ordered SnSTe₀.₅Se₀.₅, 2D form
functional: DFT (PBE)
remark: doubtful: it includes the strain energy of another functional's geometry
energy of mixing from SnSSe and SnSTe as such sheets: 2.980 meV/atom